Co occupying a Ni site at the coincidence-site-lattice Σ7 (321)[1̄11] symmetric tilt boundary in CsCl-type NiAl, solute swapped for a Ni atom 3.5 Å from the plane of the boundary, one per 0.92 nm² of boundary area by r2SCAN meta-GGA (remark: not checked against measurements) → segregation energy from a substitutional site in bulk NiAl (negative if bound) -0.01 eV
Sn-for-Ni substitution at the coincidence-site-lattice interface of NiAl(110) with O-terminated α-quartz SiO₂(0001), solute on an Ni site 1.3 Å from the interface, one per 1.74 nm², 15:8 cell match, 30° rotation, SiO₂ strain 2.9% and 0.8% by r2SCAN meta-GGA (remark: not checked against measurements; an idealized interface, with no sites tried inside the SiO2; the partner has distorted) → segregation energy from a substitutional site in bulk NiAl (negative if bound) -3.64 eV